r2SCAN+rVV10 predicts that a free-standing θ-Al2O3(010) slab (C2/m) with 9 cation layers (hkl relative to a 11.8 Å × 2.9 Å × 5.6 Å cell, unpassivated) (remark: not checked against measurements) has an effective coordination number in cation layer 1 from the surface, averaged over both faces of 3.7, an effective coordination number in cation layer 2 from the surface, averaged over both faces of 4.3, an effective coordination number in cation layer 3 from the surface, averaged over both faces of 4.8, an effective coordination number in cation layer 4 from the surface, averaged over both faces of 4.9 and an effective coordination number in cation layer 5 from the surface, averaged over both faces of 4.9.
PBE0-D3(BJ) on r2SCAN+rVV10 geometries predicts that the reaction Zr-O + HF → Zr-F + H-O of one molecule with one Zr-O bond in amorphous Zr2Al2O7 (at one 2.38 Å bond picked as typical, with the attacked Zr bonded to 7 O, and the leaving O to 1 Al and 3 Zr at angles of 87°, 90° and 129° to the bond) (remark: the same calculation in r2SCAN+rVV10 missed its lab check on reaction energies; a learned potential made the glass; other bonds change too; the search is unsure in glasses with a metal; the molecule splits at another bond first) has a ΔE_r with respect to the isolated gas molecule and the empty glass host (exothermic if < 0) of 0.05 eV.
DD-RSH-CAM predicts that a substitutional Mo impurity at the Sn site in rutile SnO2 has a 300 K emission peak width (FWHM) for capture of a CBM electron by the +2 charge state of 0.67 eV.
r2SCAN+rVV10 gives wz-Al0.75Sc0.25N with a cation-site Lu concentration of 2.08% (zero stress, one Al35Sc12LuN48 special quasirandom structure (SQS), single-domain) (remark: this method missed its lab check) a d33 piezoelectric coefficient of 15.1 pm/V, a d31 piezoelectric coefficient of -5.7 pm/V, a d15 piezoelectric coefficient of -2.7 pm/V and a d33,f of a substrate-clamped film along the c axis of 9.13 pm/V.
rev-vdW-DF2 gives Ni(iPr-dad)2 adsorbed on Ni(111) (iPr-dad: 1,4-diisopropyl-1,4-diazabutadiene) (remark: this method missed its lab check on binding energies) a ΔG of adsorption at 200 °C and a pressure of 10 Pa, harmonic adsorbate model of -0.54 eV, a ΔG of adsorption at 300 °C and a pressure of 10 Pa, harmonic adsorbate model of -0.21 eV and a ΔG of adsorption at 400 °C and a pressure of 10 Pa, harmonic adsorbate model of 0.13 eV.
rev-vdW-DF2//r2SCAN+rVV10 gives the reaction Ge-H* + SiMe3(NMe2) → Ge-SiMe3* + HNMe2 (ligand exchange on a hydrogen-ended surface) on Ge(100)-(2×1), with one H on each dimer atom (1.28 nm² cell) (remark: not checked against measurements) an adsorption energy before reaction (negative if bound) of -0.44 eV, an energy of reaction between isolated reactants and isolated products of -0.13 eV, a reaction energy ΔE, separated reactants → adsorbed products (before desorption) of -0.42 eV and a desorption energy of the gaseous product of 0.29 eV.
r2SCAN meta-GGA predicts that Ti at an interstitial site in 4H-SiC (overall spin moment 1 μB when the defect charge is +3, 2 μB when it is +2) (remark: such values missed their lab check) has a Franck–Condon shift d_FC in charge state +3, from the geometry of charge state +2 of 0.33 eV, a Huang–Rhys factor in charge state +3, starting from the geometry of charge state +2 of 5.9, an effective harmonic phonon energy of the q = +3 potential energy curve in the +3/+2 configuration coordinate diagram of 47 meV, a Franck–Condon shift d_FC in charge state +2, from the geometry of charge state +3 of 0.39 eV, a Huang–Rhys factor in charge state +2, starting from the geometry of charge state +3 of 6.4 and an effective harmonic phonon energy of the q = +2 potential energy curve in the +3/+2 configuration coordinate diagram of 52 meV.
detailed balance with unit sticking on rev-vdW-DF2 predicts that SiF3CH3 adsorbed on Si-terminated MnP-type RhSi(011) (axes b < a < c) (remark: this method missed its lab check on binding energies) has a log10 of the rate constant for desorption in s⁻¹ at 200 °C of 12.5, a log10 of the rate constant for desorption in s⁻¹ at 300 °C of 12.9 and a log10 of the rate constant for desorption in s⁻¹ at 400 °C of 13.2.
transition-state theory on optB88-vdW//r2SCAN+rVV10 gives Mo(CO)6 adsorbed on a full inhibitor layer of 2,2,6,6-tetramethyl-3,5-heptanedione (enol) (bound by Hthd + NH2* → C11H19O2* + NH3; 1.7 per nm²) on NH2/NH-terminated amorphous Si3N4 (4.3 NH2/nm², 4.3 NH/nm²) (surface cell area 1.16 nm²) (remark: not checked against measurements; one patch of a glass that a learned potential made; the slab has a lower form; with estimated vibrations) a log10 k_des (k_des in s⁻¹) for desorption of the intact molecule at 150 °C of 10.7, a log10 k_des (k_des in s⁻¹) for desorption of the intact molecule at 250 °C of 11.8 and a log10 k_des (k_des in s⁻¹) for desorption of the intact molecule at 350 °C of 12.5.
DFT (PBEsol) gives the band of the antisymmetric C-H stretch of CH3 bonded to Si (6 modes per cell) at the reacting site after the step O-H* + SiMe3(NMe2) → O-SiMe3* + HNMe2 on hydroxylated monoclinic ZrO2(-111), with 4.5 bridging OH per nm² (1.3 nm² cell) (remark: not checked against measurements; the product may have lower forms) an IR band intensity per simulation cell (electric field along the surface normal) of 9.4 km/mol.
B2GP-PLYP-D3(BJ)//ωB97X-D3(BJ) gives gaseous Ir(N2)⁻ (singlet, anion of: (dinitrogen)iridium) (remark: a ground state's spin is unsure) an E_el(S = 1) − E_el(S = 0) of 0.53 eV.
B2GP-PLYP-D3(BJ)//ωB97X-D3(BJ) gives the gas-phase dissociative electron attachment e⁻ + SnClI2 → SnClI⁻ + I (remark: not checked against measurements) a reaction threshold energy from thermochemistry at 0 K of -0.80 eV.